r2SCAN meta-GGA run on trichromium silicide (Pm-3n, No. 223) finished: Cr 3d partial density of states at the Fermi level per eV per Cr atom = 0.69, Si 3p partial density of states at the Fermi level per eV per Si atom = 0.095